First-principles data

compound & symmetry & system & theory & remark & result \\
\hline
BaAl2O4 & P6322 & +2.4% uniaxial strain along [0001] & r2SCAN & doubtful & directionally averaged hole effective mass (harmonic mean) 2.029 m0 \\
LaTaN$_2$O & Fmmm & (001) in-plane biaxial strain of +1.5% & r2SCAN & - & directionally averaged hole effective mass (harmonic mean) 1.843 m0; total energy per atom referenced to zero strain 7.249 meV atom⁻¹; average in-plane stress (σ$_{xx}$ + σ$_{yy}$)/2 (tensile > 0) 6.016 GPa \\
SnBi$_2$PbO$_6$ & R3 & - & r2SCAN & - & directionally averaged hole effective mass (harmonic mean) 2.769 m0 \\
InGa$_6$As$_4$Sb$_3$ & Cm & - & PBEsol & - & formation energy from the elements -0.2 eV per atom \\
RuInF6 & R-3m & - & HISS & not the ground state & volume per atom 17 Å3/atom \\
TiReFe4 & F-43m & on the lattice of TiMnFe4 & r2SCAN & - & net magnetic moment μ 1.7 μB per atom \\
BaCo2Si & Pmmn & - & LDA & - & net magnetic moment μ 0.5 μB per atom \\
Mg2Ta2O7 & Fd-3m & - & vdW-DF2 & - & m$_e$* 0.48 m0 \\